DFT results

Within HSE06, interstitial H in amorphous In-Ga-Sn-Zn oxide (In:Ga:Sn:Zn = 2:1:1:2) (Fermi level at the conduction band minimum, against ½H2) (remark: a learned potential made the glass; not checked against measurements) is found to have a standard deviation over sites of the formation energy (charge +1) of 0.23 eV and a standard deviation over sites of the formation energy (charge -1, counting only the hydride at -1) of 0.29 eV.
Within ωB97X-D3(BJ), the transition state of the gas-phase abstraction Cu(P(CH3)3)Cp + CH3 → Cu(P(CH2)(CH3)2)Cp + CH4 (doublet pathway) is found to have a magnitude of the imaginary frequency of 1845 cm-1, a total Hirshfeld charge on the first reactant's atoms of -0.01 e and a net spin population on the first reactant's atoms of 0.50.
Na_C in C (space group Fd-3m) (-1 charge state, total spin 1, close to C2v) was studied in r2SCAN on HSE06 geometries, where its net spin on all the C atoms equals 1.90 electrons and its net spin on all the Na atoms equals 0.10 electrons.
Al replacing Si at the CoSi2(111)/w-AlN(000-1) coincidence interface (Si-terminated CoSi2, N-terminated AlN) (1 solute per 1.10 nm², 9:13 surface unit cell match, twist angle 13.9°, AlN strain 0.7% and 0.7%) was studied in r²SCAN (remark: not checked against measurements; an idealized interface, with no sites tried inside the AlN), where its segregation energy from a substitutional site in bulk CoSi2 (negative if bound) (most stable site) equals -1.00 eV.